Calculated properties

Formula  Space group  System  Method  Remark  Result
BaZn(CO3)F2  P63/m  -  HSE06  -  calculated energy gap 7.02 eV
V3CAs  Cmcm, no. 63  -  PBEsol  -  net spin moment 0.00 μB per atom
BaScCl5  C2/c  (131) surface, another cut  r2SCAN  perhaps lowered by a distortion  E_surf 0.13 J/m2
La2I2Br  R-3m, no. 166  -  r2SCAN+rVV10  -  net spin moment 0.00 μB per atom